compound & space group & system & method & remark & result \\
\hline
SrCsH2F & P4/mmm & (001)-plane biaxial strain: +2% & PBEsol & - & energy relative to the unstrained cell 2.196 meV/atom; mean in-plane stress, positive in tension 0.946 GPa \\
ZnNiHfMg & F-43m & - & PBEsol & - & formation energy -0.25 eV per atom \\
SnCdNa2Te4 & I-4 & - & rVV10 & - & volume 38.7 Å³ per atom \\
ZrMnCu2Se4 & Amm2 & fixed Cu2MnZrS4 cell & PBEsol & - & net magnetic moment 0.00 μB per atom \\
L12 Pd3Ti & - & (111)-plane biaxial strain: +0.75% & HISS & without LO-TO splitting & highest zone-center phonon frequency 223 cm⁻¹ \\
WNb5 & C2/m & - & WC & - & density of states within about 0.2 eV of the Fermi level 1.221 states/eV per atom \\
Ga2BaO4 & P21 & - & HSE06 & - & formation energy -2.32 eV per atom \\
InAl2P2As & I-4m2 & - & PBEsol & - & elastic constant C13 57.79 GPa; elastic constant C33 107.8 GPa; elastic constant C44 50.69 GPa; Poisson's ratio (Hill average) 0.280; Vickers hardness (empirical estimate) 5.858 GPa; longitudinal speed of sound in a polycrystal 5.850 km/s \\
MgCd2HgSSe3 & Pm & - & r2SCAN & - & lowest optical phonon at the zone centre (negative if imaginary) 24.09 cm⁻¹ \\
PtAu & P-6m2 & - & N12 & - & lowest optical phonon at the zone centre (negative if imaginary) 117.3 cm⁻¹ \\
CdHgSe2 & Cm & - & r2SCAN & - & theoretical band gap 0.15 eV \\
ordered Ba0.5Ca0.5 & R-3m & - & LDA & - & density of states within about 0.2 eV of the Fermi level 1.475 states/eV per atom; mean Fermi velocity 2.887 10⁵ m/s \\